Simulation summary

With DFT-r2SCAN, we obtain for Au5 Pd1 V2 (space group I4/mmm, No. 139) (remark: doubtful: the cell and its end members may not have kept one structure) an alloy formation enthalpy from the Pm$\bar{3}$m parent compounds VPd$_3$ and VAu$_3$ of -6.552 meV atom⁻¹.